* monoclinic TeSe2 [P2_1, no. 4]: r2SCAN+SOC (remark: The undoped crystal's own electrons and holes change the coefficient by 10 μV/K or more up to 10¹⁸ per cm³ at 900 K, and the second set's often at heavier doping and lower temperature too. Those values hang on the gap, and on giving electrons and holes the same relaxation time. r2SCAN usually makes a gap too narrow. HSE06 gives these bands a gap of 1.25 eV) thermoelectric power of the undoped crystal along its second-best conducting axis at 600 K 17 μV/K
* monoclinic Li2IrO3 [C2/c, no. 15]: r²SCAN splitting of the top two valence bands 0.00 eV
* monoclinic SrMo3O6(PO4)2 [P2_1/m, no. 11], temp. 300 K: r2SCAN+U κ_lat 2.0 W/m-K, lattice thermal conductivity without isotope scattering 2.0 W/m-K, lattice thermal conductivity including grain-boundary scattering (100 nm grains) 1.7 W/m-K, phonon thermal diffusivity 0.94 mm²/s, anharmonic phonon line width in % of frequency (heat-capacity-weighted average) 2.2
* orthorhombic ordered Na2AuSb0.5P0.5 [Amm2, no. 38]: r2SCAN shifted to the HSE06 gap α_dir(589 nm) 20 per μm
* cubic La12Co6Bi [Im-3, no. 204]: r²SCAN mean spins by Hirshfeld partitioning (Co) 0.76 μB
* orthorhombic Cu2CdSnSe2S2 [Fmm2, no. 42], substitutional Sb on the Sn site (Sb(Sn)): HSE06 E(+/0) - E_VBM 0.59 eV, E_CBM - E(+/0) 0.27 eV
* NdSF [P4/nmm], interstitial H, in the growth that favours it most: r2SCAN with HSE06 band edges formation energy E_f of the defect with charge +1 for a Fermi level at the top of the valence band 0.10 eV
* rhombohedral Pd20Sb7 [R-3, no. 148]: r²SCAN hyperbolic spectral bandwidth Δ(ħω) 0.00 eV
* triclinic Ag13Au2 [P-1, no. 2], 197Au Mössbauer spectrum: r²SCAN quadrupole splitting (QS) at the Au site -0.23 mm/s, electric field gradient V_zz at Au -2.10 ×10²¹ V/m², EFG asymmetry parameter η at the Au site 0.45
* orthorhombic Ta2CuAu [Pmm2, no. 25]: r²SCAN electric field gradient V_zz at Au 9.38 ×10²¹ V/m², EFG asymmetry parameter η at the Au site 0.29
* ThP(100) contact on PbCl2(100): r2SCAN+rVV10 with HSE06 band edges (remark: this method failed a lab check: a barrier's change between two metals on one substrate) n-type Schottky barrier 0.51 eV
* orthorhombic NiMnNp2S5 [Cmc2_1, no. 36]: r²SCAN unsigned quadrupole coupling constant (QCC) of Mn 18.0 MHz, Mn NQR frequency ν_NQR (highest line) 5.11 MHz
* rhombohedral K2MnSnBr6 [R-3, no. 148]: r2SCAN+SOC MAE per unit volume 0.0032 MJ/m³, magnetocrystalline anisotropy energy 0.0064 meV per magnetic atom
* orthorhombic Y2Fe2Ir3B4 [Fmmm, no. 69]: r2SCAN+SOC orbital magnetic moment of boron with spins along c -0.001 Bohr magnetons, Fe orbital magnetic moment (spin quantization axis along b) 0.019 Bohr magnetons, B orbital magnetic moment (spin quantization axis along b) -0.007 Bohr magnetons
* tetragonal SrMg3TiN4 [I4_1/a, no. 88], substitutional Nb on the Ti site (Nb(Ti)): r2SCAN with HSE06 band edges E(+/0) - E_VBM 3.02 eV, E_CBM - E(+/0) 0.58 eV
* rhombohedral Ca3GeN3 [R-3, no. 148]: r2SCAN shifted to the HSE06 gap α_dir(589 nm) 11 per μm, ideal solar cell efficiency for a 0.5 μm thick absorber with direct absorption only 20.0 %